Simulation summary

formula & theory & nearest-neighbour C_ads–Co_surf distance [angstrom] & intramolecular C–N bond length of the adsorbed species [angstrom] & intramolecular N–H bond length of the adsorbed species [angstrom] \\
\hline
CNH2 adsorbed on Co(0001) & rev-vdW-DF2 & 1.86 & 1.35 & 1.02 \\